First-principles data

## Ga3In2P3S3 (#6), neutral Va_S (2-fold site), 33-atom cell, μi = μi(pure element)
hybrid DFT (HSE06) results
remark: doubtful: it includes the strain energy of another functional's geometry
formation energy: 1.27 eV

## MnRuFeAl (R3m), neutral Ru-on-Mn antisite, 32-atom cell, from the pure elements
DFT (r2SCAN) results
remark: doubtful
formation energy: 0.61 eV

## HfMnPd6 (#123), neutral Va_Mn, 32-atom cell, μi = μi(pure element)
DFT-PBEsol results
formation energy: 2.18 eV

## Ba2BiNbO6 (#146), neutral Va_Ba (site 2 of 2), 30-atom cell, μi = μi(pure element)
SCAN+rVV10 results
remark: doubtful: it includes the strain energy of another functional's geometry
formation energy: 7.25 eV

## CaPd3S4 (#223), neutral Va_Ca, 32-atom cell, μi = μi(pure element)
LAK results
remark: doubtful: it includes the strain energy of another functional's geometry
formation energy: 6.61 eV

## Mn3Te8V, neutral antisite vanadium on the manganese sublattice in a sheet, 36-atom cell, μi = μi(pure element)
DFT-PBEsol results
formation energy: -0.44 eV

## AlHO5S (#15), neutral Va_Al, 32-atom cell, μi = μi(pure element)
DFT (r2SCAN) results
formation energy: 13.96 eV

## YNb2Pd9 (I4/mmm), neutral Pd vacancy (site 4 of 4), 24-atom cell, from the pure elements
DFT-PBEsol results
formation energy: 2.11 eV

## CeC3O6H3 (R3m), neutral H interstitial, 26-atom cell, from the pure elements
DFT-PBEsol results
formation energy: 0.43 eV

## V12MnAl3 (Pmmm), neutral Al vacancy (site 2 of 2), 32-atom cell, from the pure elements
r²SCAN+rVV10 results
formation energy: 4.06 eV

## C5Ta3Ti2 (#166), neutral Ta_Ti, 40-atom cell, μi = μi(pure element)
DFT (r2SCAN) results
formation energy: 0.43 eV

## PdRh6Ru (#123), neutral Va_Rh (next to 2 Pd, 8 Rh and 2 Ru), 32-atom cell, μi = μi(pure element)
DFT (LDA) results
remark: doubtful: it includes the strain energy of another functional's geometry
formation energy: 2.37 eV

## Nb2S8TaW (#187), neutral Va_S (site 3 of 4), 48-atom cell, μi = μi(pure element)
r²SCAN+D3(BJ) results
formation energy: 2.62 eV

## AgRhSnS4 (Imma), neutral S-on-Rh antisite, 28-atom cell, from the pure elements
hybrid DFT (HSE06) results
remark: doubtful: it includes the strain energy of another functional's geometry
formation energy: 5.30 eV

## F2NiPt (#166), neutral Pt_Ni, 36-atom cell, μi = μi(pure element)
DFT (r2SCAN) results
formation energy: 5.34 eV

## Sr2CaCu2 (P4/mbm), neutral Sr-on-Ca antisite, 30-atom cell, from the pure elements
DFT (r2SCAN) results
formation energy: 0.13 eV